| formula | space group | theory | result |
|---|---|---|---|
| SrCa$_2$Zn$_2$P$_4$ | C2/m | GGA-PBEsol | S-wave velocity of the polycrystalline material 3.266 km/s; Debye temperature Θ$_D$ from the average sound velocity 393.5 K |
| Ra$_4$SO$_3$ | C2/m | GGA-PBEsol | S-wave velocity of the polycrystalline material 1.506 km/s; Debye temperature Θ$_D$ from the average sound velocity 168.2 K; hole effective mass (harmonic mean over directions) 1.031 m0 |
| LiNaAg2I4 | I-42m | GGA-PBEsol | S-wave velocity of the polycrystalline material 0.903 km/s; Debye temperature Θ$_D$ from the average sound velocity 93.02 K |
| AlGaTe3 | Cc | DFT-LDA | S-wave velocity of the polycrystalline material 1.915 km/s; Debye temperature Θ$_D$ from the average sound velocity 202.8 K |